formula  case  functional  remark  result
bare tungsten(110)  reaction Hf(NO3)4 → HfN4O12* (with its ring open) at a full inhibitor layer of aniline (bound by aniline → C6H6N* + ½ H2; 2.0 per nm²), 1.48 nm² cell, gas at 10 Pa  transition-state theory on rev-vdW-DF2//r2SCAN+rVV10  not checked against measurements; from a constrained structure, not a true saddle; other bonds change too; with estimated vibrations  log10 of the backward rate constant (s⁻¹) at 250 °C -45.0
bare Mo(110)  reaction Hf(MeCp)2Me(OMe) → Hf(MeCp)2Me* + OMe* (Hf(MeCp)2Me(OMe) = methoxo(methyl)bis(methylcyclopentadienyl)hafnium), 1.12 nm² cell, gas at 10 Pa  transition-state theory on rev-vdW-DF2//r2SCAN+rVV10  this method missed its lab check on sticking probabilities; a higher saddle may lie on the way; crowded by its periodic images; other bonds change too  log10 of the backward rate constant (s⁻¹) at 250 °C 3.2
bare ruthenium(0001)  reaction AlEt3 → AlEt2* + Et* (AlEt3 = triethylaluminium) at a full inhibitor layer of aniline (bound by aniline → C6H6N* + ½ H2; 1.9 per nm²), less one molecule per cell,, 1.57 nm² cell, gas at 10 Pa  transition-state theory on optB88-vdW//r2SCAN+rVV10  not checked against measurements; an unconfirmed saddle; with estimated vibrations  log10 of the backward rate constant (s⁻¹) at 250 °C 11.8; log10 of the forward turnover frequency in s⁻¹ at 250 °C, neglecting the reverse reaction 4.3
amorphous HfO2 with 6.7 OH per nm²  reaction O-H* + HfCp(NMe2)3 → O-Hf(C5H5)(NMe2)2* + HNMe2 (HfCp(NMe2)3 = (cyclopentadienyl)tris(dimethylamido)hafnium), 1.19 nm² cell, gas at 10 Pa  transition-state theory on r2SCAN+rVV10  this method missed its lab check on sticking probabilities; a lower path may exist; one patch of a glass that a learned potential made  log10 of the backward rate constant (s⁻¹) at 250 °C 8.1; log10 of the reaction probability at 250 °C 0.0
bare copper(111)  reaction [C4H9O3P]H* + RuO4 → [C4H9O3P]RuO3(OH)* at a full inhibitor layer of butylphosphonic acid (bound by BuPO3H2 → PC4H10O3* + ½ H2; 5.4 per nm²), less one molecule per cell,, 1.48 nm² cell, gas at 10 Pa  transition-state theory on rev-vdW-DF2//r2SCAN+rVV10  not checked against measurements; from a constrained structure, not a true saddle; its electronic state is in doubt; the rate leaves out the wait in a deeper state, so may be far too fast; the reference layer relaxed to a lower form; the top may be a constrained point on the way into the layer; with estimated vibrations  log10 of the backward rate constant (s⁻¹) at 250 °C 0.1; log10 of the reaction probability at 250 °C -7.3
bare TiN(100) slab  reaction [CH3O]* + Mo(NtBu)2(NMe2)2 → NMe2* + [CH3O]Mo(NtBu)2(NMe2) (Mo(NtBu)2(NMe2)2 = bis(tert-butylimido)bis(dimethylamido)molybdenum) at a full inhibitor layer of trimethoxy(propyl)silane (bound by Si(nPr)(OMe)3 → SiC5H13O2* + CH3O*; 1.7 per nm²), 1.78 nm² cell, gas at 10 Pa  transition-state theory on optB88-vdW//r2SCAN+rVV10  not checked against measurements; a higher saddle may lie on the way; an unconfirmed saddle; with estimated vibrations  log10 of the backward rate constant (s⁻¹) at 250 °C 4.2; log10 of the reaction probability at 250 °C -20.5
amorphous Al2O3 with 7.2 OH per nm²  reaction B2H6 → B2H6* (in which its B-H bond parts), 1.11 nm² cell, gas at 10 Pa  transition-state theory on HSE06-D3(BJ)//r2SCAN+rVV10  r2SCAN+rVV10 missed its lab check on sticking probabilities; one patch of a glass that a learned potential made; other bonds change too; the slab has a lower form; with estimated vibrations  log10 of the backward rate constant (s⁻¹) at 250 °C 4.5